Calculations on the (312) surface plane of W₂B (space group No. 140) with r2SCAN yield a surface energy of 3.5 J/m2.
With r2SCAN, we obtain for the (103) surface plane of BaPt₂As₂ (space group No. 129) a surface energy of 0.6 J/m2.
With r2SCAN, we obtain for the (21-30) surface of Mg3BN3 (space group P63/mmc) a surface energy of 1.2 J/m2.
With r2SCAN+rVV10, we obtain for the (100) surface plane of CuScSe₂ (space group No. 62) a surface energy of 0.6 J/m2.
With r2SCAN, we obtain for the (211) surface plane of ZrSb₁₂O₂₀ (space group No. 197) a surface energy of 0.2 J/m2.
With r2SCAN, we obtain for the (310) surface plane of La₂InGe₂ (space group No. 127) a surface energy of 0.9 J/m2.
With r2SCAN, we obtain for the (203̄) surface plane of HfNb₆Mo₂ (space group No. 12) a surface energy of 2.5 J/m2.
With r2SCAN, we obtain for the (213̄4) surface plane of La₆TaO₁₂ (space group No. 148) a surface energy of 0.8 J/m2.
Calculations on the (0001) surface of Rb2NaP (space group P63/mmc) with r2SCAN+rVV10 yield a surface energy of 0.2 J/m2.
Calculations on the (0001) surface of MnFe4Ga (space group P-3m1) with r2SCAN yield a surface energy of 2.3 J/m2.
Calculations on the (102) surface plane of defect chalcopyrite CdIn₂Te₄ with r2SCAN+rVV10 yield a surface energy of 0.5 J/m2.
With r2SCAN, we obtain for the (101̄2) surface plane of Zr₃TaGa₂N₂ (space group No. 156) a surface energy of 1.7 J/m2.